First-principles data

We ran PET-OMat-S (machine-learned potential) on CePdCd (101̄0) (space group P6̄2m) (thickness t = 13.1 Å) and found that its surface energy is 0.79 J/m².
We ran HSE on the (010) surface of Al2B2N3As (space group Cm) (4.0 Å film) (remark: doubtful: it includes the strain energy of another functional's geometry) and found that its surface energy is 1.02 J/m².
We ran r²SCAN on the (101) surface of BaCaZn (space group P4/nmm) (11.1 Å film) and found that its surface energy is 0.58 J/m².
When the (110) face of zinc bromide (ZnBr₂) (space group I4̄2d) (thickness t = 8.2 Å) is calculated with GGA-PBEsol, the surface energy is 0.23 J/m².
We ran HSE on the (001) surface of Sc5Co2 (space group C2/c) (6.3 Å film) (remark: doubtful: it includes the strain energy of another functional's geometry) and found that its surface energy is 1.40 J/m².
When the (110) face of titanium monoboride (TiB) (space group Pnma) (thickness t = 8.1 Å) is calculated with HSE (remark: doubtful: it includes the strain energy of another functional's geometry), the surface energy is 3.43 J/m².
When Au₂Zn₂Al (110) (space group Cmc2₁) (thickness t = 12.5 Å) is calculated with GGA-PBEsol (remark: doubtful: the cells may differ in a second way, such as a distortion that only some of them made, so their differences needn't come from the stated change), the surface energy is 1.13 J/m².
We ran GGA-PBEsol on YFe₄As₂ (100) (space group P4₂/mnm) (thickness t = 10.7 Å) and found that its surface energy is 1.89 J/m².
We ran MACE-MPA-0 (machine-learned potential) on La₄AgAl (110) (space group P4/mmm) (thickness t = 10.9 Å) and found that its surface energy is 0.68 J/m².
We ran MACE-MPA-0 (machine-learned potential) on Sc₅GaN₆ (010) (space group C2/m) (thickness t = 9.4 Å) and found that its surface energy is 2.35 J/m².
We ran GGA-PBEsol on SrSc₂In₃ (101) (space group P4/mmm) (thickness t = 6.9 Å) and found that its surface energy is 1.05 J/m².
When VHfNbC₃ (112̄0) (space group P3m1) (thickness t = 6.2 Å) is calculated with GGA-PBEsol, the surface energy is 3.42 J/m².
We ran MS1 on the (101) face of tantalum diarsenide (TaAs₂) (space group I4/mmm) (thickness t = 9.5 Å) (remark: doubtful: it includes the strain energy of another functional's geometry) and found that its surface energy is 0.76 J/m².
When Ag₂CuIn₄ (110) (space group C2/m) (thickness t = 12.2 Å) is calculated with r2SCAN+SOC (remark: doubtful: it includes the strain energy of another functional's geometry), the surface energy is 0.80 J/m².
When the (010) surface of MgCd3S3Se (space group Cm) (6.2 Å film) is calculated with PET-OMAD-S (machine-learned potential), the surface energy is 0.47 J/m².
We ran GGA-PBEsol on Nb₅Ru₆Pt (001) (space group Immm) (thickness t = 12.7 Å) and found that its surface energy is 2.76 J/m².
When the (100) surface of Sc2ZrIn (space group I4/mmm) (8.8 Å film) is calculated with vdW-DF-cx (remark: doubtful: it includes the strain energy of another functional's geometry), the surface energy is 1.60 J/m².
When BaPtAuBiSb (010) (space group P2₁/m) (thickness t = 9.6 Å) is calculated with r²SCAN, the surface energy is 0.59 J/m².
We ran HSE on the (110) surface of ZrCu2Zn (space group Fm-3m) (10.8 Å film) (remark: doubtful: it includes the strain energy of another functional's geometry) and found that its surface energy is 1.79 J/m².
When the (010) surface of Bi2Te2Se (space group P21/m) (6.5 Å film) is calculated with TM (remark: doubtful: it includes the strain energy of another functional's geometry), the surface energy is 0.38 J/m².
When Pd₅Ag₄ (100) (space group I4/mmm) (thickness t = 4.2 Å) is calculated with PET-MAD-S 1.6 (machine-learned potential), the surface energy is 1.56 J/m².
When CsRbPtC₂ (112̄0) (space group P3m1) (thickness t = 8.2 Å) is calculated with HSE, the surface energy is 0.32 J/m².
When Ti₅C₄O (010) (space group Immm) (thickness t = 8.5 Å) is calculated with HSE (remark: doubtful: it includes the strain energy of another functional's geometry), the surface energy is 1.62 J/m².
We ran r²SCAN on the (0001) surface of WNi3 (space group P63/mmc) (8.4 Å film) and found that its surface energy is 2.42 J/m².
We ran HSE03 on Nb₂Co₇ (001) (space group C2/m) (thickness t = 5.8 Å) (remark: doubtful: it includes the strain energy of another functional's geometry) and found that its surface energy is 2.15 J/m².
We ran WC on the (112̄0) face of potassium calcium bromide (KCaBr₃) (space group R3̄) (thickness t = 7.6 Å) (remark: doubtful: it includes the strain energy of another functional's geometry) and found that its surface energy is 0.21 J/m².
When the (100) surface of CdVO3 (space group Pnma) (14.3 Å film) is calculated with PET-OMat-S (machine-learned potential), the surface energy is 0.60 J/m².
When Sc₃FeGa₃Sn₂ (101̄0) (space group P6̄2m) (thickness t = 12.0 Å) is calculated with PET-OMat-S (machine-learned potential), the surface energy is 0.80 J/m².
When BaCu₄P₂ (110) (space group C2/m) (thickness t = 11.4 Å) is calculated with r2SCAN+SOC, the surface energy is 0.91 J/m².
We ran LDA on the (11-20) surface of LaAu2ZnAl2 (space group P-3m1) (8.8 Å film) (remark: doubtful: it includes the strain energy of another functional's geometry) and found that its surface energy is 1.23 J/m².
When Rh₃Sn (100) (space group I4/mmm) (thickness t = 4.0 Å) is calculated with r2SCAN+rVV10 (remark: doubtful: it includes the strain energy of another functional's geometry), the surface energy is 2.20 J/m².
When the (010) surface of AuGaS2 (space group Cc) (4.2 Å film) is calculated with rev-vdW-DF2 (remark: doubtful: it includes the strain energy of another functional's geometry), the surface energy is 0.13 J/m².